First-principles data

Task: estimate the PBE result for the (110) 3C-carborundum surface [F-43m, no. 216] (7.7 Å film, hydrogen-capped).
Answer: ionization energy 5.12 eV

Task: estimate the MS2 result for the (0001) hcp zinc metal surface (7.4 Å film).
Answer: density of states within about 0.2 eV of the Fermi level 0.188 states/eV per atom

Q: What does r²SCAN give for a neutral missing Si atom (site 1 of 5) in SnSi5C6 [Cm, no. 8] (36-atom cell, from the pure elements)?
A: The defect formation energy is 7.40 eV.

Task: estimate the PBE result for Zn4HfSnO8 [F-43m, no. 216].
Answer: shear modulus (Hill average) 46.90 GPa, Young's modulus (Hill average) 127.6 GPa, highest zone-centre vibration of the computed cell 730.9 cm⁻¹, Poisson's ratio (Hill average) 0.361, longitudinal speed of sound in a polycrystal 5.638 km/s and transverse speed of sound in a polycrystal 2.632 km/s

Q: What does rev-vdW-DF2 give for the (001) surface of rock-salt LaSb [Fm-3m] (16.4 Å film) (remark: doubtful: it includes the strain energy of another functional's geometry)?
A: The surface energy is 0.66 J/m2.

Task: estimate the PBEsol result for a Nb atom occupying a Hf lattice site (site 2 of 2) in ordered Hf0.75Ti0.25C [P-1, no. 2] (1 in 12).
Answer: density of states within about 0.4 eV of the Fermi level 0.168 states/eV per atom

Task: estimate the r²SCAN result for the (001) δ′-dititanium nitride surface (4.4 Å film).
Answer: density of states within about 0.2 eV of the Fermi level 0.510 states/eV per atom

Q: What does vdW-DF-cx give for the (001) Ni3Al4 surface [C2/m, no. 12] (13.5 Å film)?
A: The density of states within about 0.2 eV of the Fermi level is 0.524 states/eV per atom.